Calculated properties

Formula; Case; Functional; Remark; CBM shift upon doping, with host-core alignment [eV]; Fraction of spectral weight preserved at the conduction band edge [%]; Sb-projected weight of the conduction-band edge [%]
ZnSe:Sb (F-43m, [Sb] = 1.4×10²¹ cm⁻³, 6.25% of the Se sublattice); periodically repeated neutral dopants, lattice constants fixed at the undoped r2SCAN values, no SOC; HSE06 on r2SCAN geometries; "not checked against measurements; its carriers are neither clearly free nor bound"; 0.188; 95; 3.1